First-principles data

[DFT-PBE] Re₃O₈ [Cmmm]: energy of formation = -1.5 eV/atom